amorphous In-Ga-Zn-O (In:Ga:Zn = 1:3:6), O atom (neighbours Zn at 1.97 Å (which has 4 O), Ga at 2.02 Å (5 O), Zn at 2.10 Å (5 O), In at 2.16 Å (6 O)), no defects, quench #5 by r²SCAN (remark: not checked against measurements; a learned potential made the glass) -> ΔE$_B$(O 1s, initial state) with respect to the pristine-film O average -0.34 eV
dissociation of adsorbed CH$_3$CH(CH$_3$)OH into CH$_3$CH(CH$_3$)O* and H* on Ir(111) bearing 1.9 hexafluoroacetylacetonate per nm², 1.61 nm² cell, hfac: hexafluoroacetylacetonate by RPBE//rev-vdW-DF2 (remark: any barrier to entering the layer is left out) -> transition-state energy referenced to the vapor-phase reactant 1.32 eV